Computed values

Formula, Symmetry, System, Theory, Remark, Result
cubic nickel disilicide, Fm-3m, germanium dopant on a silicon site (Ge_Si), PBEsol, not checked against measurements; the real crystal may never be dilute in its defects, "formation energy relative to that of Ge's most stable site (extreme Ni-rich limit, where a native defect costs no energy) 0.00 eV; formation energy relative to that of Ge's most stable site (extreme Si-rich limit, where a native defect costs no energy) 0.00 eV; formation energy relative to that of Ge's most stable site (chemical potentials midway between their two extremes) 0.00 eV"
hydrogen-passivated Si(100)-2×1 surface with one H bonded to each dimer Si atom, -, "reaction Si-H* + SiH3(NSi2H6) → Si-NSi2H6* + SiH4 (ligand's swap with surface hydrogen), periodic cell with a 1.18 nm² cross section", RPBE//r2SCAN+rVV10, not checked against measurements, "adsorption energy before reaction (negative if bound) 0.36 eV; reaction energy (from the separated reactants to the separated products) 0.48 eV; reaction energy (from the separated reactants to the adsorbed products, before desorption) 0.70 eV; desorption energy of the gaseous product -0.22 eV"
SiO2 on Si0.75Ge0.25(001) coherently strained to Si, -, "Si dangling bond (backed by two Si and one Ge, a centre of the Pb family) near the interface, 0.9 Å from interface 1 on the Si0.75Ge0.25 side", HSE06, one site in one model; one charge is only metastable; this method failed its lab check on Si and SiC, vertical level above valence band of Si0.75Ge0.25 (charge +1 to 0) 0.09 eV; relaxation energy after the vertical transition (charge +1 to 0) 0.30 eV; mass-weighted displacement ΔQ between the charge states (+1/0) 2.5 amu^½ Å
PtF6⁻(g) → PtF5(g) + F⁻(g), -, -, ωB97M-V//ωB97X-D3(BJ), not checked against measurements; far from the other functionals, dissociation energy at 0 K 5.65 eV
dication [Fe(NCS)(H2O)5]²⁺ in water, -, "octahedral, sextet, ligand bound by 1 N; ligand, in any protonation state: thiocyanate", ωB97M-V/SMD//B3LYP-D4 with 12 explicit outer waters, -, total intrinsic atomic orbital charge on the outer waters 0.76 e
isolated neutral Cu–Cs atom pair, -, "CM-frame energies, classical scattering off the repulsive wall of the lowest electronic state found", scalar-relativistic CCSD(T), not checked against measurements, momentum-transfer cross section (at 100 eV) 4.42 Å²
bixbyite indium sesquioxide, Ia-3, "aluminum in an interstitial position (Al_i), lowest-energy structure on the migration pathway", HSE06, not checked against measurements, "relaxation volume (charge +3, Fermi level at the valence band top) 20.7 Å³; relaxation volume (charge +3, Fermi level at the conduction band bottom) 38.5 Å³"
SiO2 (amorphous), -, "one CO2 molecule, bottleneck geometry for a single cell: centre to nearest atom of the empty glass 2.06 Å, ring composition 7 Si and 7 O, shortest guest–glass separation C···O 2.55 Å", transition-state theory on r2SCAN+rVV10, not checked against measurements; a learned potential made the glass; uncertain by an order of magnitude or more; a real film may be far more permeable, "log10 of the permeability in mol/(m s Pa) (that cell's, dilute gas, 200 °C) -22.4; log10 of the permeability in mol/(m s Pa) (that cell's, dilute gas, 400 °C) -20.5; log10 of the permeability in mol/(m s Pa) (that cell's, dilute gas, 900 °C) -18.3"
"NH2/NH3-terminated AlN(0001), with NH2 on 3/4 and NH3 on 1/4 of the topmost Al atoms", -, "reaction Mo(MeCp)(CO)2(NO) → Mo(MeCp)(CO)(NO)* + CO (Mo(MeCp)(CO)2(NO) = dicarbonyl(methylcyclopentadienyl)(nitrosyl)molybdenum), lateral cell area: 1.00 nm²", r2SCAN+rVV10, the polar slab has an unscreened field, Bader charge of the reacting N atom at the transition state -1.54 e; Bader charge of the reacting Mo atom at the transition state 1.50 e; Bader charge of the reacting C atom at the transition state 1.05 e
cubic scandium(III) oxide, Ia-3, "missing oxygen atom (v_O), most favourable atomic arrangement for each defect charge", r2SCAN, not checked against measurements, transition level above valence band (+2/+1) 2.67 eV; pressure coefficient of the transition level's height above the valence band (+2/+1) -15 meV/GPa; pressure coefficient of the transition level's depth below the conduction band (+2/+1) 24 meV/GPa
cubic diamond (carbon), -, hafnium on a lattice site (Hf_C), r2SCAN with HSE06 band edges, "spin-orbit coupling matters here, and is left out; less sure for a partly filled d or f shell; the host's gap may be too narrow", transition level above valence band (+1/0) 0.72 eV; transition level below conduction band (+1/0) 4.57 eV
"atomic N adsorbed on fluorinated β-Ga2O3(010), with 2.9 terminal F and 8.7 bridging F per nm²", -, coverage of 0.73 nm⁻², ωB97M-V//r2SCAN+rVV10, "not checked against measurements; the surface is metastable, as it has a lower form; a bond of the surface opens", adsorption energy (negative if bound) -0.96 eV; adsorption energy (against half a free N2 molecule) 4.05 eV
tetragonal germanium oxide, -, "nitrogen–hydrogen complex (N_O–H_i), charge 0, atom: Ge with 5 O at 1.87 to 1.95 Å and 1 N at 1.92 Å, 1.9 Å from the defect", r2SCAN, -, Bader charge of Ge (ground state) 2.52 e; change in the Bader charge of Ge (from the perfect crystal) -0.06 e
oxygen interstitial (O_i) in amorphous In-Zn oxide with In:Zn = 1:2, -, "at a site where it rests at charge 0 as a peroxide ion, with O bonded to Zn at 1.97 Å, In at 2.09 Å, and O bonded to Zn at 2.06 Å, Zn at 2.12 Å, Zn at 2.18 Å", DD-PBE0, "a learned potential made the glass; not checked against measurements, and a related check on crystals missed; one site in one model", transition level below conduction band (0/-2) 0.72 eV; transition level above valence band (0/-2) 1.97 eV
the gas-phase dissociative electron attachment e⁻ + SiHClBrI → SiClBrI⁻ + H, -, -, CCSD(T)//ωB97X-D3(BJ), not checked against measurements, thermochemical threshold energy at 0 K 0.62 eV
an interstitial O2 molecule in amorphous In-Ga-Zn oxide (In:Ga:Zn = 1:2:1), -, "at a site beside a void where it rests at charge 0 as a triplet O2 molecule, with O bonded to no metal, and O bonded to no metal", HSE06 (relaxed in HSE06), "a learned potential made the glass; not checked against measurements, and a related check on crystals missed; one site in one model", transition level below conduction band (0/-2) 0.52 eV; transition level below conduction band (0/-1) 0.75 eV; transition level below conduction band (-1/-2) 0.28 eV
a free-standing (211) film of 5 cation layers cut from antipolar orthorhombic (Pbca) ZrO2, -, "indexed on a 10.1 × 5.3 × 5.1 Å cell, with 4 H2O taken up on each face per 91 Å² cell", r2SCAN on r2SCAN+rVV10 geometries, not checked against measurements; sensitive to the arrangement of H, magnitude of the difference between its faces' vacuum levels 0.00 eV
a free-standing (100) film of 8 cation layers cut from tetragonal (P42/nmc) Hf0.5Zr0.5O2, -, "indexed on a 3.6 × 3.6 × 5.2 Å cell, Hf and Zr in alternate planes, with 3 × (O replaced by NH) on each face per 37 Å² cell", r2SCAN+rVV10, not checked against measurements; it may have no barrier to the lower form; only metastable, "spacing between cation layers 1 and 2 (counted from the surface, mean of both faces) 1.524 Å; spacing between cation layers 2 and 3 (counted from the surface, mean of both faces) 1.883 Å; spacing between cation layers 3 and 4 (counted from the surface, mean of both faces) 1.797 Å; spacing between cation layers 4 and 5 (counted from the surface, mean of both faces) 1.785 Å"
gas-phase addition pathway from MoO2Cl2 + N2H4 to MoO(NH2NH)(OH)Cl2, -, -, transition-state theory with Eckart tunneling on PW6B95-D3(BJ)//ωB97X-D3(BJ), not checked against measurements; may be far slower at low pressure, "log10 of the rate constant in cm³ molecule⁻¹ s⁻¹ (100 °C, high-pressure limit) -23.0; log10 of the rate constant in cm³ molecule⁻¹ s⁻¹ (200 °C, high-pressure limit) -21.5; log10 of the rate constant in cm³ molecule⁻¹ s⁻¹ (300 °C, high-pressure limit) -20.3; log10 of the rate constant in cm³ molecule⁻¹ s⁻¹ (400 °C, high-pressure limit) -19.5"
a Si dangling bond (backed by three Si) near the interface of HfO2 on Si(001), -, "0.6 Å into the Si from interface 1, the upper (001) face of Si against HfO2, total charge 0, reaction: among the atoms of Si• + HF, a step that breaks Si-Si, Hf-F and O-H and forms Si-F, Si-H and O-Hf", HISS, one path at one site in one model; an end point may not be fully relaxed; the path dips below its end; not checked against measurements, reaction energy (final less initial state) -0.09 eV
Ru(C2H5)(ads) → Ru(CH3CH)(ads) + H(ads) on the Ru(0001) surface, -, -, r2SCAN+rVV10//rev-vdW-DF2, the same calculation in rev-vdW-DF2 missed its lab check, activation barrier from the adsorbed reactant 0.40 eV
"bare, unpassivated (-111) surface of the monoclinic polymorph of HfO2", -, "Hf atom (in Cl3Hf; bonded to 3 Cl, and to 2 O of the surface) of the adsorbed product of the step HfCl4 → HfCl3* + Cl*, surface coverage 0.76 nm⁻²", HSE06 ΔSCF on r2SCAN+rVV10 geometries, "its lab check passed, but had no case like this; the product may have lower forms; less sure for a transition metal in a compound", core-level Hf 4f7/2 binding-energy shift (relative to the substrate's own line) 0.71 eV
aqueous reaction H3PO4 + Zn(OH)(OGa(OH)2(H2O))(H2O)2 → Zn(OH)(OP(O)(OH)2)(H2O)2 + Ga(OH)3(H2O), -, "1 mol dm⁻³ in pure water, undissociated forms, no explicit solvent", ωB97M-V/SMD//B3LYP-D4, checked against only a few measurements, Gibbs energy of reaction at 25 °C -7.8 kJ/mol; electronic energy of reaction 0.1 kJ/mol
bare Al(111), -, "C atom (in C8H10O2Ru; bonded to O and Ru; one of 2 alike) of the adsorbed product of the step Ru(dmbd)(CO)3 → Ru(dmbd)(CO)2* + CO* (dmbd = 2,3-dimethylbutadiene), coverage 0.91 per nm²", r2SCAN+rVV10, the product may have lower forms, bond length C-O 1.16 Å; bond length C-Ru 1.89 Å; height above the adsorbate-free surface's top heavy atom 2.7 Å
aqueous cleavage of the Si-O bond of Si(OH)F2-OH by OH⁻, -, "associative pathway, 3 additional explicit waters, etchant concentration 1 mol/L", PBE0-D3(BJ)/SMD//B3LYP-D4, this method missed its lab check, "Gibbs energy barrier at 25 °C (largest rise from the reactants or any minimum reached first) 65.8 kJ/mol; log10 of the Eyring rate per bond in s⁻¹ (25 °C, 1 mol/L of etchant) 1.3"
"La-V co-doped m-ZrO2 (P21/c), 6.25 cat% La and 6.25 cat% V", -, "zero pressure, one Zr28La2V2O64 SQS", r2SCAN, not checked against measurements, shortest edge of the pseudocubic cell 5.173 Å; middle edge of the pseudocubic cell 5.200 Å; longest edge of the pseudocubic cell 5.424 Å
polar orthorhombic (Pca21) HfO2 with Sn on 6.25% of the cation sites and uncompensated vacancies on 3.12% of the O sites, -, "stress-free, one quasi-random Hf30Sn2O62 cell, uniform polarization reversal through the tetragonal structure", r2SCAN, not checked against measurements; the tetragonal structure is distorted, "switching barrier 76.7 meV per formula unit; energy of the reversed state relative to the start, with the dopants left in place 57.8 meV per formula unit; spontaneous polarization (half the charge switched along c) 43.5 μC/cm²"
gaseous BCl3(NMe3), -, name: trichloro(trimethylamine)boron, ωB97X-D3(BJ), -, zero-point energy 3.651 eV
hexagonal gallium(III) nitride, P6_3mc, "wurtzite phase, tensile loading in the [0001] direction under 8 GPa constant confining pressure, remaining stresses relaxed, stress and strain measured from the hydrostatically compressed state", r2SCAN, -, strain enthalpy (at 1% tensile strain) 1.2 meV/atom; strain enthalpy (at 2.5% tensile strain) 8.0 meV/atom; strain enthalpy (at 5% tensile strain) 32.3 meV/atom; strain enthalpy (at 7.5% tensile strain) 71.7 meV/atom; strain enthalpy (at 10% tensile strain) 124.5 meV/atom; strain enthalpy (at 12.5% tensile strain) 188.5 meV/atom
amorphous Al2O3 with 7.2 OH/nm², -, "tetrakis(dimethylamido)hafnium adsorbed on a full inhibitor layer of acetylacetone (enol) (bound by Hacac + OH* → C5H7O2* + H2O; 3.6 per nm²), lateral cell area: 1.11 nm²", ωB97M-V//r2SCAN+rVV10, not checked against measurements; includes a rearrangement of the surface; one patch of a glass that a learned potential made; the slab has a lower form, molecular adsorption energy (negative if bound) -0.86 eV
reaction Rh(acac)(CO)2* → Rh(acac)(CO)* + CO* on Rh(111) precovered with 5.1 H per nm², -, "1.57 nm² cell, acac: acetylacetonate", harmonic transition-state theory on RPBE//rev-vdW-DF2, "may be too fast, as any rise to the separated fragments isn't counted", "log10 of the forward rate constant in s⁻¹ (200 °C) 10.2; log10 of the forward rate constant in s⁻¹ (300 °C) 10.7; log10 of the forward rate constant in s⁻¹ (400 °C) 11.1; log10 of the reaction probability per collision from the gas (300 °C, if the layer doesn't block it) -2.6"
the gas-phase ion-pair formation e⁻ + InMeBr → InBr⁺ + CH3⁻ + e⁻, -, -, B2GP-PLYP-D3(BJ)//ωB97X-D3(BJ), not checked against measurements, thermochemical threshold energy at 0 K 9.79 eV